Computed values

crystal, symmetry, system, functional, result
tetragonal BaMg2Cd2, P4/nmm, -, r²SCAN, magnetic moment per atom 0.0 Bohr magnetons per atom
tetragonal MgCoGe, P4/nmm, -, GGA-PBEsol, formation energy -0.3 eV/atom
CaGeO3, R-3c, start: r²SCAN, GW (G0W0 from r2SCAN), calculated bandgap 4.3 eV
monoclinic CsNaGe2, C2/c, -, "a learned potential, which relaxed it where DFT didn't", volume after relaxation with a machine-learning potential only 33.86 Å³/atom; formation energy after relaxation with a machine-learned potential only -0.208 eV/atom; MLIP E_hull (MLIP-relaxed structure) 18 meV per atom
tetragonal Pt4Cd2Si, P4/mmm, -, r²SCAN, room-temperature resistivity 6 micro-ohm cm
rhombohedral Ca2ZnSiI, R3m, -, r2SCAN+rVV10, V/N 26 Å³/atom
rhombohedral GaCrO3, R3c, -, r2SCAN+U, minimum splitting between the top two valence bands near the VBM 0.05 eV; minimum eigenvalue of the hole effective-mass tensor 1.73 m_0; mh* along the heaviest direction 4.81 m_0; energy separation between the highest and second-highest valence bands at the VBM k-point 0.27 eV; energy separation between the CBM and the opposite-spin conduction band edge 0.65 eV; absolute VBM offset between spin channels 1.41 eV
hexagonal yttrium chloride, P63/mmc, -, HSE06+D3, magnetic moment per atom 0.0 Bohr magnetons per atom
LiY2Ga, Fm-3m, -, linear response in PBEsol, electron-phonon coupling constant λ 0.14
tetragonal Ti2ReB2, P4/mbm, -, "PBEsol, quasi-harmonic to first order", "linear thermal expansivity α averaged from 300 K to 1000 K using the PBEsol functional 6.7 ppm/°C; PBEsol coefficient of linear thermal expansion (CLTE) at 300 K, averaged over the three axes 5.4 ppm/°C; average Grüneisen parameter at 300 K (PBEsol) 1.48"
Na3O(NO2), Cmm2, -, "r2SCAN, of the electrons alone", refractive index 1.811; linear birefringence 0.269
Li2BaGeSe4, I-42m, -, HSE, magnetic moment per atom 0.0 Bohr magnetons per atom